[DFT-r2SCAN] Na3GdCl6 [No. 148]: volumetric mass density = 2.71 g/cm^3, energy relative to the most stable decomposition products = 12 meV atom⁻¹, cohesive energy = 3.80 eV atom⁻¹